Q: What does HSE06 with spin–orbit coupling give for electrons in ScSbSe3 (space group P21/m)?
A: The highest power factor over relaxation time (300 K) is 6.2 ×10¹⁰ W/(m K² s), the highest power factor over relaxation time (600 K) is 13 ×10¹⁰ W/(m K² s) and the highest power factor over relaxation time (900 K) is 20 ×10¹⁰ W/(m K² s).

Q: What does r²SCAN with spin–orbit coupling give for hole transport in Sr6YSc(BO3)6 (space group R-3, rhombohedral) (remark: The holes are so heavy that they may hop rather than move in bands, which the calculation assumes)?
A: The highest power factor over relaxation time (300 K) is 8.2 ×10¹⁰ W/(m K² s), the highest power factor over relaxation time (600 K) is 8.0 ×10¹⁰ W/(m K² s) and the highest power factor over relaxation time (900 K) is 7.4 ×10¹⁰ W/(m K² s).

Task: estimate the r²SCAN with spin–orbit coupling result for hole transport in K-dawsonite (KAl(CO3)(OH)2).
Answer: highest power factor over relaxation time (300 K) 6.9 ×10¹⁰ W/(m K² s), highest power factor over relaxation time (600 K) 9.8 ×10¹⁰ W/(m K² s) and highest power factor over relaxation time (900 K) 9.1 ×10¹⁰ W/(m K² s)

Q: What does HSE06 with spin–orbit coupling give for electron transport in ScSiSe3 (space group R-3, rhombohedral)?
A: The highest power factor over relaxation time (300 K) is 17 ×10¹⁰ W/(m K² s), the highest power factor over relaxation time (600 K) is 34 ×10¹⁰ W/(m K² s) and the highest power factor over relaxation time (900 K) is 48 ×10¹⁰ W/(m K² s).

Q: What does r²SCAN with spin–orbit coupling give for electrons in K2MgCl4 (space group I4/mmm)?
A: The highest power factor over relaxation time (300 K) is 2.7 ×10¹⁰ W/(m K² s), the highest power factor over relaxation time (600 K) is 7.4 ×10¹⁰ W/(m K² s) and the highest power factor over relaxation time (900 K) is 13 ×10¹⁰ W/(m K² s).

Q: What does r²SCAN with spin–orbit coupling give for electrons in PbC10N2H8Br2 (space group C2/m)?
A: The highest power factor over relaxation time (300 K) is 5.0 ×10¹⁰ W/(m K² s), the highest power factor over relaxation time (600 K) is 5.3 ×10¹⁰ W/(m K² s) and the highest power factor over relaxation time (900 K) is 4.4 ×10¹⁰ W/(m K² s).

Q: What does r²SCAN with spin–orbit coupling give for electron transport in antiperovskite Ba3SnO (space group Pm-3m, cubic) (remark: The undoped crystal's own electrons and holes change the coefficient by 10 μV/K or more up to 10¹⁹ per cm³ at 300 K, up to 10²⁰ at 600 K and up to 10²⁰ at 900 K, and the second set's often at heavier doping and lower temperature too. Those values, of which some even have their sign reversed, hang on the overlap, and on giving electrons and holes the same relaxation time. r2SCAN can close a real gap. HSE06 gives these bands a gap of 0.04 eV)?
A: The highest power factor over relaxation time (300 K) is 6.0 ×10¹⁰ W/(m K² s), the highest power factor over relaxation time (600 K) is 23 ×10¹⁰ W/(m K² s) and the highest power factor over relaxation time (900 K) is 45 ×10¹⁰ W/(m K² s).

Task: estimate the HSE06 with spin–orbit coupling result for holes in Sr2Al2GeO7 (space group P21) (remark: The holes are so heavy that they may hop rather than move in bands, which the calculation assumes).
Answer: highest power factor over relaxation time (300 K) 7.4 ×10¹⁰ W/(m K² s), highest power factor over relaxation time (600 K) 8.7 ×10¹⁰ W/(m K² s) and highest power factor over relaxation time (900 K) 8.6 ×10¹⁰ W/(m K² s)

Task: estimate the r²SCAN with spin–orbit coupling result for hole transport in SrSn4Te5 (space group Immm, orthorhombic) (remark: The undoped crystal's own electrons and holes change the coefficient by 10 μV/K or more up to 10¹⁸ per cm³ at 600 K and up to 10¹⁹ at 900 K, and the second set's often at heavier doping and lower temperature too. Those values hang on the gap, and on giving electrons and holes the same relaxation time. r2SCAN usually makes a gap too narrow. HSE06 gives these bands a gap of 0.48 eV).
Answer: highest power factor over relaxation time (with a coefficient of at least 100 microvolt per K, 300 K) 11 ×10¹⁰ W/(m K² s)

Q: What does HSE06 with spin–orbit coupling give for hole transport in AgInZrS4 (space group Imma, orthorhombic)?
A: The highest power factor over relaxation time (300 K) is 26 ×10¹⁰ W/(m K² s), the highest power factor over relaxation time (600 K) is 49 ×10¹⁰ W/(m K² s) and the highest power factor over relaxation time (900 K) is 62 ×10¹⁰ W/(m K² s).

Q: What does r²SCAN with spin–orbit coupling give for hole transport in β-ZnC2O4?
A: The highest power factor over relaxation time (300 K) is 27 ×10¹⁰ W/(m K² s), the highest power factor over relaxation time (600 K) is 51 ×10¹⁰ W/(m K² s) and the highest power factor over relaxation time (900 K) is 66 ×10¹⁰ W/(m K² s).

Q: What does HSE06 with spin–orbit coupling give for electrons in Bi3O3S (space group R-3)?
A: The highest power factor over relaxation time (300 K) is 2.1 ×10¹⁰ W/(m K² s), the highest power factor over relaxation time (600 K) is 1.8 ×10¹⁰ W/(m K² s) and the highest power factor over relaxation time (900 K) is 0.32 ×10¹⁰ W/(m K² s).

Task: estimate the HSE06 with spin–orbit coupling result for electron transport in RbOH·H2O (space group Cmc21, orthorhombic).
Answer: highest power factor over relaxation time (300 K) 2.8 ×10¹⁰ W/(m K² s), highest power factor over relaxation time (600 K) 7.8 ×10¹⁰ W/(m K² s) and highest power factor over relaxation time (900 K) 14 ×10¹⁰ W/(m K² s)

Task: estimate the r²SCAN with spin–orbit coupling result for electron transport in Ag2InF5 (space group Cmcm, orthorhombic).
Answer: highest power factor over relaxation time (300 K) 3.0 ×10¹⁰ W/(m K² s), highest power factor over relaxation time (600 K) 8.5 ×10¹⁰ W/(m K² s) and highest power factor over relaxation time (900 K) 16 ×10¹⁰ W/(m K² s)

Q: What does HSE06 with spin–orbit coupling give for hole transport in In4AsP3 (space group P-43m, cubic)?
A: The highest power factor over relaxation time (with a coefficient of at least 100 microvolt per K, 300 K) is 8.8 ×10¹⁰ W/(m K² s) and the highest power factor over relaxation time (with a coefficient of at least 100 microvolt per K, 600 K) is 35 ×10¹⁰ W/(m K² s).

Task: estimate the r²SCAN with spin–orbit coupling result for electrons in KHgSb (space group P63/mmc) (remark: The undoped crystal's own electrons and holes change the coefficient by 10 μV/K or more up to 10¹⁸ per cm³ at 300 K, up to 10¹⁹ at 600 K and up to 10¹⁹ at 900 K, and the second set's often at heavier doping and lower temperature too. Those values hang on the gap, and on giving electrons and holes the same relaxation time. r2SCAN usually makes a gap too narrow. HSE06 gives these bands a gap of 0.29 eV).
Answer: highest power factor over relaxation time (300 K) 4.8 ×10¹⁰ W/(m K² s), highest power factor over relaxation time (600 K) 14 ×10¹⁰ W/(m K² s) and highest power factor over relaxation time (900 K) 22 ×10¹⁰ W/(m K² s)